First-principles data

Within rev-vdW-DF2, F in place of one N atom 4.3 Å below the TiN(100) surface (remark: this method missed its lab check on pure metals) is found to have a substitution energy (F taken from gaseous HF minus ½ H2, N returned to gaseous NH3 minus 3/2 H2) of 1.74 eV.
Al on Ga's site next to interstitial Ga in β-Ga2O3 (C2/m) (charge +3, on the Ga site with 4 O at 1.84 to 1.87 Å) was studied in r²SCAN (remark: such values missed their lab check), where its initial-state O 1s binding-energy shift from the perfect crystal (one atom 3.3 Å from the defect's centre) equals 1.05 eV and its initial-state O 1s binding-energy shift from the perfect crystal (mean over 2 atoms 3.9 Å from the defect's centre) equals 1.52 eV.
Within r²SCAN, an In atom (neighbours O at 2.13, 2.18, 2.19, 2.21 and 2.34 Å; H at 2.01 Å; nearest metal Zn at 3.12 Å; 2.01 Å from the defect) at an O vacancy holding two H (charge 0; as two H on metals; the missing O was bonded to 3 In; nearest metals In at 2.0 Å, In at 2.4 Å, In at 2.5 Å, In at 2.6 Å and In at 3.1 Å) in amorphous In-Ga-Zn oxide (In:Ga:Zn = 5:1:6) (remark: such values missed their lab check, which had only other elements; a learned potential made the glass; includes a lasting rearrangement of the glass) is found to have a quadrupole coupling C_Q of ¹¹⁵In of -145 MHz and a field-gradient asymmetry η of 0.59.
Within DD-PBE0 on HSE06 geometries, interstitial B in monoclinic HfO2 (P21/c) (charge -2, spin 1/2, about C1 symmetry, nucleus: O with 3 Hf at 2.02 to 2.13 Å, 2.68 Å from the atom with the most spin) (remark: this charge is never the stable one) is found to have an isotropic ¹⁷O hyperfine coupling a of -13.0 MHz, an axial ¹⁷O hyperfine coupling b (A∥ = a + 2b) of -4.57 MHz, a quadrupole coupling eQVzz/h of ¹⁷O of 0.97 MHz and a net spin on the atom (in its Voronoi cell) of 0.033 electrons.
Within B3LYP-D4/C-PCM, the aqueous cleavage of the Si-Ge bond of Si(OSiH3)2(GeH3)-GeH3 (a cluster model of SiGe under its native oxide) by HF (associative pathway, 3 additional explicit waters, etchant concentration 1 mol/L) (remark: this method missed its lab check; ωB97M-V's barriers for Ge and SiGe are far above those from measured etch rates) is found to have a Gibbs energy rise at 25 °C (between the two points that set ωB97M-V's barrier) of 90.4 kJ/mol.
the cleavage of the In–P bond by aqueous OH⁻ in the In(OH)2(H2O)-PH2 cluster model of InP (3 extra explicit H2O, [etchant] = 1 M, hydrolysis pathway) was studied in ωB97M-V/SMD//B3LYP-D4 (remark: this method missed its lab check; includes the metal's uptake of water; the metal may hold too few waters), where its Gibbs energy of the reactant complex relative to the separated reactants (25 °C) equals -37.0 kJ/mol, its Gibbs energy of the first transition state relative to the separated reactants (In-O forms and In-P breaks, 25 °C) equals 78.8 kJ/mol, its Gibbs energy of the intermediate relative to the separated reactants (with the bond broken and no new group other than water on the metal, 25 °C) equals 61.4 kJ/mol, its Gibbs energy of the second transition state relative to the separated reactants (H transfer, 25 °C) equals 64.9 kJ/mol and its Gibbs energy of the product complex relative to the separated reactants (25 °C) equals -6.0 kJ/mol.
Within HSE06 on r2SCAN geometries, a Ga atom (bonded to 5 O at 1.86 to 2.06 Å) (the lower in coupling of 2 such) in amorphous InGaO_x (In/Ga = 1/2) (quenched sample no. 1, free of defects) (remark: such values missed their lab check; a learned potential made the glass) is found to have a quadrupole coupling C_Q of ⁷¹Ga of -22.6 MHz.
A substitutional O impurity at the N site in wurtzite aluminum nitride (defect charge of +1) was studied in HSE, where its distance from O to Al (the 3 nearest Al) equals 1.95 Å, its stretching force constant between O and Al (the 3 nearest Al) equals 2.3 eV/Å², its distance from O to Al (the 4th nearest Al) equals 1.97 Å and its stretching force constant between O and Al (the 4th nearest Al) equals 1.5 eV/Å².
TiCl4 adsorbed on InP(100)-(2×2), ending in P dimers with one H each (coverage 0.72 per nm², intact) was studied in r2SCAN+rVV10, where its net Bader charge on the adsorbate equals -0.36 e and its vacuum level shift on adsorption equals 0.59 eV.
[Co(CH2N5)(H2O)5]²⁺ dissolved in water (octahedral, quintet, ligand bound by 1 ring N; ligand, in any protonation state: 5-aminotetrazolate) was studied in B3LYP-D4/C-PCM with no outer waters (remark: a ligand is largely a radical, so the oxidation state is only formal), where its highest harmonic wavenumber equals 3826 cm-1.
The reaction HfCp(NMe2)3 → Hf(C5H5)(NMe2)2* + NMe2* (HfCp(NMe2)3 = (cyclopentadienyl)tris(dimethylamido)hafnium) at a full inhibitor layer of bis(dimethylamino)dimethylsilane (bound by SiMe2(NMe2)2 → SiC6H17N2* + ½ H2; 1.9 per nm²) on bare ruthenium(0001) (1.57 nm² of surface per supercell) was studied in r2SCAN+rVV10 (remark: an unconfirmed saddle; the inhibitors move aside, over an unknown barrier), where its reacting Hf-N distance at the transition state equals 3.44 Å and its reacting N-Ru distance at the transition state equals 2.16 Å.
A Zn atom (bonded to 3 O and 1 H; to 4 O without the defect; 1.85 Å from the defect) at an O vacancy holding one H (charge +1; as H on metal; the missing O was bonded to 1 Ga and 2 Zn; nearest metals Ga at 1.9 Å, Zn at 2.0 Å, Zn at 2.8 Å, Zn at 3.0 Å and Zn at 3.3 Å) in amorphous indium gallium zinc oxide with an atomic ratio of In:Ga:Zn = 2:1:1 was studied in HSE06 on r2SCAN geometries (remark: such values missed their lab check; a learned potential made the glass; the sign means little, as η is near 1), where its quadrupole coupling C_Q of ⁶⁷Zn equals -29.9 MHz.
Within r2SCAN+rVV10, the reaction In-O + H2O → In-OH + H-O of one molecule with one In-O bond in amorphous In2O3 (at one 2.07 Å bond picked for a low transition state and for a low product, with the attacked In bonded to 5 O, and the leaving O to 3 In at angles of 90° and 143° to the bond) (remark: not checked against measurements; a learned potential made the glass; other bonds change too; the search is unsure in glasses with a metal) is found to have an energy of the molecule beside the bond before it reacts (relative to the free gas and the empty glass) of 0.13 eV.
Na_i at the 90° C-core Shockley partial in the basal plane of silicon carbide (P63mc) (4H polytype, Burgers vector 1/3⟨1-100⟩, line along ⟨11-20⟩, glide plane (0001), core structure: glide set, with the double-period reconstruction, one defect per 12.3 Å of line) was studied in HSE06 on r2SCAN geometries (remark: the same calculation in r2SCAN missed its lab check in Si), where its binding energy to the dislocation (positive if they attract, Fermi level 0.49 eV above the valence band) equals 2.01 eV and its binding energy to the dislocation (positive if they attract, Fermi level 2.91 eV above the valence band) equals 4.23 eV.
Within RPBE-D3//r2SCAN+rVV10, Sn(OtBu)4 adsorbed on hydroxylated α-Al2O3(0001), with 15.3 bridging OH per nm² (0.73 intact molecules per nm²) (remark: not checked against measurements) is found to have an adsorption energy (negative if bound) of -1.06 eV.
A Zn atom (neighbours O at 1.89, 1.93, 2.16 and 2.24 Å; nearest metal Ga at 2.70 Å; 2.95 Å from the defect) at an O vacancy (charge +2; the missing O was bonded to 1 In, 1 Ga and 1 Zn; nearest metals In at 2.5 Å, Zn at 2.7 Å, Ga at 2.8 Å, Zn at 3.0 Å and In at 3.1 Å) in amorphous InGaZnO4 of low density (5.24 g/cm³) was studied in r²SCAN (remark: such values missed their lab check; a learned potential made the glass), where its quadrupole coupling C_Q of ⁶⁷Zn equals -34.7 MHz and its field-gradient asymmetry η equals 0.77.
Within transition-state theory on rev-vdW-DF2//r2SCAN+rVV10, tris(dimethylamino)silane adsorbed on bare copper(111) (0.88 nm² of surface per supercell) (remark: this method missed its lab check on desorption) is found to have a Arrhenius activation energy of molecular desorption (250 °C) of 0.68 eV, a log10 of the rate constant of molecular desorption in s⁻¹ (150 °C) of 10.9 and a log10 of the rate constant of molecular desorption in s⁻¹ (250 °C) of 12.5.
Within HSE06-D3(BJ)//r2SCAN+rVV10, the etch step *GaF2 + *N + HF(g) + HF(g) → *GaF2-F + *N-H + HF(g) (HF splitting its H-F bond over GaF2 and N, with a second HF as the proton's relay) on GaN(0001), with three F for every four top Ga atoms (periodic surface cell, 1.05 nm² in area) (remark: not checked against measurements; a barrierless path may exist; a higher saddle may lie on the way; other bonds change too; the polar slab has an unscreened field; the product isn't quite the equation's; the saddle covers only a later part of the step; the saddle covers only part of the step) is found to have a reverse barrier (from the adsorbed products) of 0.75 eV.
an isolated pair of neutral Rh and Tl atoms (lowest electronic state found, spin-unrestricted) was studied in scalar-relativistic LDA (remark: unlike r2SCAN's), where its net number of unpaired spins (1 Å apart) equals 0.00, its net number of unpaired spins (1.2 Å apart) equals 0.00, its net number of unpaired spins (2.2 Å apart) equals 0.00 and its net number of unpaired spins (2.4 Å apart) equals 0.00.
Within ωB97M-V/SMD//B3LYP-D4, the third intermediate in the aqueous cleavage of the Si-N bond of Si(NHSiH3)2F-NHSiH3 (a cluster model of silicon nitride) by NH2OH (by its O) (3 further explicit waters, etchant at 1 mol/L, associative path; at this point: adduct) is found to have a Si-N Wiberg bond order (bond to the leaving group) of 0.43, an intrinsic atomic orbital charge on the central Si of 1.78 e, an intrinsic atomic orbital charge on the leaving N of -0.94 e and a Si-O Wiberg bond order (new bond) of 0.64.
V (Im-3m) (r2SCAN structure) was studied in LAK + Boltzmann transport with a constant relaxation time (remark: the same calculation in r2SCAN missed its lab check on Hall coefficients for a constant mean free path), where its ordinary weak-field Hall coefficient at 295 K (negative if electron-like) equals 0.744 ×10⁻¹⁰ m³/C.
Within LAK on r2SCAN geometries, SiGe (F-43m) at 6.25% Al occupancy of the Si site (1.5×10²¹ Al atoms per cm³) (periodically doped ordered alloy, neutral impurities, r2SCAN cell parameters from before doping, excluding SOC) (remark: not checked against measurements) is found to have a Fermi level below the valence band edge (undoped host with as many holes in rigid bands) of 0.442 eV and a density of states at the Fermi level (undoped host with as many holes in rigid bands) of 5.6e+21 per eV per cm³.
Within r2SCAN-D4//ωB97X-D3(BJ), the gas-phase ligand-exchange reaction RuOF4 + AlCl3 → RuOClF3 + AlCl2F (remark: not checked against measurements) is found to have a reaction enthalpy at 298 K of -59.1 kJ/mol.
gaseous ZrCl3(NSi2H6) (name: trichloro(disilylamido)zirconium) was studied in ωB97M-V//ωB97X-D3(BJ), where its change in the cation's energy on relaxing from the neutral's geometry equals -0.73 eV and its change in the anion's energy on relaxing from the neutral's geometry equals -0.65 eV.
An O atom (bonded to 1 In, 1 Ga and 1 Zn at 1.80 to 2.08 Å) in amorphous indium gallium zinc oxide with an atomic ratio of In:Ga:Zn = 2:2:1 (quenched sample no. 8, free of defects) was studied in r²SCAN (remark: such values missed their lab check; a learned potential made the glass), where its quadrupole coupling C_Q of ¹⁷O equals 5.08 MHz and its field-gradient asymmetry η equals 0.59.
Diffusion of Al-site Mn via Al vacancies in aluminum (Fm-3m) (path: the lowest for long-range travel) was studied in GGA-PBEsol, where its migration barrier equals 1.37 eV.
the gas-phase dissociative ionization e⁻ + AlCl(NEtMe) → AlCl + NEtMe⁺ (rearranged) + 2 e⁻ was studied in r2SCAN-D4//ωB97X-D3(BJ) (remark: not checked against measurements), where its thermochemical threshold energy at 0 K equals 7.37 eV.
the noncentrosymmetric orthorhombic Pca2₁ polymorph of Hf0.5Zr0.5O2 ((111) layer under equibiaxial strain of +2%, one Hf16Zr16O64 special quasi-random cell, domain-wall-free polarization reversal through the tetragonal phase) was studied in HSE06 on r2SCAN+rVV10 geometries (remark: not checked against measurements), where its switching barrier equals 46.2 meV per formula unit.
Within r2SCAN + dilute-defect thermodynamics, zirconium monosilicide (Cmcm) (0.2 at% Zr above stoichiometry) (remark: this method missed its lab check on diffusion in compounds; a lower path may exist) is found to have an effective activation energy at 300 °C of diffusion by the Si vacancy, formation plus migration (along b) of 5.43 eV, an effective activation energy at 300 °C of diffusion by the Zr vacancy, formation plus migration (along b) of 8.96 eV, an effective activation energy at 300 °C of diffusion by the Si antisite-vacancy pair, formation plus migration (along b) of 14.36 eV, an effective activation energy at 300 °C of diffusion by the Zr antisite-vacancy pair, formation plus migration (along b) of 4.47 eV, an effective activation energy at 300 °C of diffusion by the divacancy, formation plus migration (along b) of 6.78 eV and an effective activation energy at 300 °C of diffusion by the Si interstitial, formation plus migration (along b) of 9.28 eV.
Within B2GP-PLYP-D3(BJ)//ωB97X-D3(BJ), the gas-phase dissociative ionization e⁻ + MgH(tBu) → MgH + tBu⁺ + 2 e⁻ (remark: not checked against measurements) is found to have a thermochemical threshold energy at 0 K of 8.72 eV.
Within r2SCAN-D4/SMD//B3LYP-D4 with no outer waters, the aqueous conversion of [MnCl3(H2O)3] (octahedral, quintet) to [MnCl3(H2O)2] (square pyramidal, quintet) (balanced by liquid water) (remark: not checked against measurements) is found to have a standard Gibbs energy change at 25 °C of 10.1 kJ/mol.
gaseous WF5(OtBu) (name: (tert-butoxo)pentafluorotungsten) was studied in ωB97M-V//ωB97X-D3(BJ) (remark: the ion is at best metastable), where its change in the cation's energy on relaxing from the neutral's geometry equals -1.28 eV.